Simulation summary

formula & system & method & remark & nearest Ni neighbor distance of the Cl solute [Å] & nearest Al neighbor distance of the Cl solute [Å] & nearest N neighbor distance of the Cl solute [Å] & Cl solute charge from Bader analysis [e] & Voronoi cell volume of the Cl solute [Å3] \\
\hline
Cl substituted at Al sites of the NiAl(110)/wurtzite AlN(000-1) coincidence interface, N-terminated on the AlN side & most stable solute position, Γ = 1/0.93 atoms/nm², 8:11 interface supercell, twisted by 12.4°, AlN lattice strained 3.7% and -2.7% & r2SCAN meta-GGA & an idealized interface, with no sites tried inside the AlN & 2.23 & 2.34 & 2.96 & -0.82 & 16.6 \\